DFT results

With DFT (r2SCAN), we obtain for near-interfacial O_i defect in an a-Al2O3/a-SiO2 stack (inside the amorphous Al2O3 film, 4.7 Å off interface 1, +1 state bonded to 2 aluminum and 1 oxygen, -2 state bonded to 3 aluminum) (remark: one site in one model; the glass itself may hold the carrier; includes a wider rearrangement of the stack; the defect moves or rebonds away from this site; not converged with the cell's size; its depth differs with its charge; the same calculation in HSE06 missed its lab check) a (0/-2) charge transition level above the a-Al2O3 VBM of 0.97 eV.